Simulation summary

Compound & Space group & System & experiment & Method & Remark & Result \\
\hline
Ti2Rh & I4/mmm & -1.5% uniaxial strain along [001] & unstrained Ti2Rh (phase not stated): band gap 0 eV (a metal, no gap) & r2SCAN & - & calculated band gap 0.00 eV \\
trigonal HfMn₃Zn₈ & #156 & - & - & r2SCAN & - & net magnetic moment 0.78 μB per atom \\
rhombohedral PdCuSn₆ & #148 & on the lattice of PdAuSn6 & - & BLYP & doubtful & density of states within about 0.2 eV of the Fermi level 0.461 states/eV per atom \\
Sr2Pd4As3 & I-4m2 & at 6 GPa & - & r2SCAN & - & density of states within about 0.2 eV of the Fermi level 0.408 states/eV per atom \\
monoclinic ordered InSbSe₁.₅Te₁.₅ & #10 & - & - & r2SCAN+D3(BJ) & - & density of states within about 0.2 eV of the Fermi level 0.272 states/eV per atom \\
vacancy-ordered double perovskite potassium hexachlorostannate(IV) & #225 & - & - & AM05 & - & shear modulus (Hill average) 5.66 GPa; Young's modulus (Hill average) 14.38 GPa; elastic constant C11 16.42 GPa; elastic constant C12 7.52 GPa; elastic constant C44 6.64 GPa \\
orthorhombic ordered IrRh₂Al₁.₅Ga₁.₅ & #47 & - & - & PBEsol & - & volume 13.4 Å³ per atom \\
orthorhombic HfAlGe & #63 & - & - & PBEsol & - & density of states within about 0.2 eV of the Fermi level 0.434 states/eV per atom \\
Cu7Ag & P-6m2 & -1.5% biaxial strain in the (10-10) plane & - & MACE-MPA-0 (machine-learned potential) & - & volume 12.7 Å³ per atom \\
hexagonal FeZn₂Al₆ & #189 & - & - & HSE06 & - & calculated band gap 0.00 eV \\
trigonal La₂Ni₃ & #164 & - & - & HSE06 & - & formation energy -0.20 eV per atom \\
SrPt2P2 & I4/mmm & - & - & PET-OMat-S (machine-learned potential) & - & volume 18.6 Å³ per atom \\
ilmenite zinc metastannate & - & - & - & PBEsol & - & elastic constant C33 213.3 GPa; elastic constant C44 29.25 GPa; Poisson's ratio (Hill average) 0.370; longitudinal speed of sound in a polycrystal 5.776 km/s; transverse speed of sound in a polycrystal 2.620 km/s; elastic Debye temperature 390.2 K \\
orthorhombic ordered Sn₀.₅Ge₀.₅ & #38 & -1% uniaxial strain along [100] & - & r2SCAN & - & density of states within about 0.2 eV of the Fermi level 0.369 states/eV per atom; uniaxial stress, positive in tension -0.737 GPa \\
tetragonal Nb₅Mn & #123 & +2% uniaxial strain along [100], other dimensions held & - & r2SCAN & - & calculated band gap 0.00 eV \\
tetragonal MgPb₃S₂SeTe & #107 & +1.6% uniaxial strain along [110] & - & TPSS & - & median energy of the optical transitions 2.942 eV; energy relative to the unstrained cell 1.211 meV/atom; uniaxial stress, positive in tension 0.860 GPa \\